Simulation summary

Mg6SnO8 (Fm-3m) was studied in PBEsol, where its incompressibility equals 133 GPa. A substitutional In impurity at the Mg site (InMg) in monoclinic SrMgCu2Ga2 (C2/m) (sublattice concentration 1/4) was studied in SevenNet-0 (machine-learned potential), where its substitution energy E_sub equals 0.26 eV.